Simulation summary

hybrid DFT (HSE06) run on Sr2Ag2Ga intermetallic (C2/c), (010)-oriented surface, thickness t = 12.1 Å finished: calculated bandgap = 0.00 eV
PET-MAD-S 1.6 (machine-learned potential) run on Nb6PtAl intermetallic (Pm-3), gallium-for-aluminum substitution (Ga(Al)), 1/4 substitution finished: ΔE_sub = 0.00 eV
AM05 run on Mg2La3Ag intermetallic (C2/m), hafnium-for-lanthanum substitution (Hf(La)) (next to 4 Ag, 6 La and 4 Mg), 1/12 substitution finished: density of states within about 0.4 eV of the Fermi energy = 1.089 states/eV per atom
HISS run on HfNb2C2 (C2/m) finished: density of states within about 0.4 eV of the Fermi energy = 0.231 states/eV per atom
DFT (r2SCAN) run on BPSi2 (I-42d) finished: cell volume per atom = 15.2 A^3/atom
AM05 run on HfSc2Pt2Ag3 intermetallic (Amm2) (remark: doubtful: it includes the strain energy of another functional's geometry) finished: formation energy = -0.63 eV atom⁻¹
PET-OMat-S (machine-learned potential) run on Ca2Au3Ag intermetallic (Fmmm) finished: formation energy = -0.62 eV atom⁻¹
DFT-PBEsol run on Y5Ru4Ni intermetallic (P4/mmm) finished: density of states within about 0.2 eV of the Fermi energy = 0.567 states/eV per atom
DFT (r2SCAN) run on lutetium scandium hafnium nitride LuSc3HfN4 (Cm) finished: formation energy = -1.89 eV atom⁻¹
optB86b-vdW run on molybdenum bismuth oxide MoBiO4 (Pnc2), (010)-oriented surface, thickness t = 8.1 Å finished: electron affinity (EA) = 4.42 eV
PET-OMat-S+D3(BJ) (machine-learned potential) run on GaAl4As2Sb3 (I-4m2) finished: bulk modulus B = 59 GPa
r2SCAN+rVV10 run on B2 CoSi finished: density of states within about 0.4 eV of the Fermi energy = 0.492 states/eV per atom, degree of spin polarisation around EF = -64.19 %, maximum site-projected spin moment = 0.961 μB
DFT-PBEsol run on osmium silicide OsSi2 (Cmce), manganese-for-osmium substitution (Mn(Os)) (site 2 of 2), 1/8 substitution finished: ΔE_sub = 0.47 eV
DFT-PBEsol run on Rh2Co intermetallic (P-3m1) finished: bulk modulus B = 269 GPa
r2SCAN+D4 run on barium indium antimonide BaIn2Sb (P4mm), neutral antimony antisite on the indium site (Sb(In)), relative to the pure elements, supercell of 32 atoms finished: formation energy = 0.70 eV
mTASK run on Ni2CuAl3 intermetallic (P4/mmm), (110)-oriented surface, thickness t = 4.1 Å (remark: doubtful) finished: density of states within about 0.2 eV of the Fermi energy = 0.482 states/eV per atom